Calculated properties

cubic AlSc [No. 221], Al excess of 0.2 at.% | RPBE + dilute-defect thermodynamics (remark: the same calculation in r2SCAN missed its lab check on diffusion in compounds; a lower path may exist) | Q_eff (300 °C, Sc interstitial, formation + migration) 5.18 eV